First-principles data

Within r²SCAN+rVV10, the (11-20) surface of hexagonal CsVCl3 (space group P63/mmc) (7.2 Å film) (remark: not the ground state) is found to have an electron affinity of 1.88 eV. Zr<sub>4</sub>IrPt<sub>3</sub>Ga<sub>2</sub>Al<sub>2</sub> (space group Imm2) was studied in SOGGA, where its density of states within about 0.4 eV of the Fermi level equals 0.694 states/eV per atom. Within DFT-PBEsol, Si substituting for Sn (site 1 of 3) in MgMn6Sn6 (space group P6/mmm) (16.7% Si) (remark: doubtful) is found to have a net spin moment of the cell of 12.62 μB. Within DFT-r2SCAN, the (110) surface of Mg<sub>2</sub>PdAu<sub>8</sub> (space group C2/m) (11.6 Å thin film) is found to have a mean distance to the nearest neighbour of 2.782 Å, a distance between the film's outermost nuclei of 11.01 Å and a shortest distance between two atoms of 2.710 Å. Within HSE12s, the (010) surface of La6SbBi5 (space group C2/m) (13.9 Å film) (remark: doubtful: it includes the strain energy of another functional's geometry) is found to have a surface energy of 0.92 J/m². InGa<sub>2</sub>As<sub>2</sub>Sb (space group Imm2) was studied in DFT-PBEsol, where its bulk modulus equals 59 GPa. The (110) surface of WPt<sub>5</sub>Cu<sub>4</sub> (space group P4/mmm) (5.9 Å thin film) was studied in DFT-r2SCAN, where its surface energy equals 2.21 J/m². Within HISS, Nb<sub>2</sub>Ni (space group P4/nmm) is found to have a density of states within about 0.4 eV of the Fermi level of 0.678 states/eV per atom.